Computed values

Cs2KYAs2 [Ibam] was studied in r2SCAN+rVV10, where its Bader volume averaged over Cs sites equals 43.4 Å³, its Bader volume averaged over K sites equals 22.0 Å³, its Bader volume averaged over Y sites equals 18.4 Å³ and its Bader volume averaged over As sites equals 50.9 Å³.